First-principles data

rVV10 run on MnVSe3 (space group P21/m), (001)-plane biaxial strain: +0.75% finished: density of states within about 0.2 eV of the Fermi level = 0.556 states/eV per atom, largest spin moment on one atom = 3.063 μB, energy relative to the unstrained cell = 0.441 meV/atom, mean in-plane stress, positive in tension = 0.528 GPa
r²SCAN run on As2Sb2Se3Te3 (space group Imm2) finished: density of states within about 0.2 eV of the Fermi level = 0.488 states/eV per atom